Computed values

DD-RSH-CAM gives S on O's site in HfZrO4 (space group P-1) (an ordered alloy, on the 2i site with 1 Hf + 2 Zr + 1 O neighbours at a mean 2.20 Å) (remark: this charge state isn't settled) a nearest-neighbour distance dNN of S (neighbour: Hf), charge 0 of 2.38 angstrom, an off-center distance of the S dopant, charge state 0 of 0.78 angstrom, a nearest-neighbour distance dNN of S (neighbour: Hf), charge -2 of 2.38 angstrom and an off-center distance of the S dopant, charge state -2 of 1.16 angstrom.